Q: What does scalar-relativistic r2SCAN give for an isolated neutral Co–Os atom pair (state: lowest found, energy reference: free atoms) (remark: not checked against measurements)?
A: The potential energy of interaction with the atoms 0.8 Å apart is 400.2 eV and the potential energy of interaction with the atoms 0.9 Å apart is 230.4 eV.

Task: estimate the PBEsol ΔSCF on r2SCAN geometries result for a W_Ga center in monoclinic gallia (charge +3, on the Ga site with 6 O at 1.94 to 2.07 Å, atom: O with 1 W at 1.86 Å and 2 Ga at 1.94 to 2.19 Å, 1.9 Å from the defect) (remark: such values missed their lab check).
Answer: O 1s core-level shift relative to the same site in the perfect crystal 2.07 eV and O 1s XPS chemical shift vs. the mean of all oxygen sites in the defect-free crystal 1.85 eV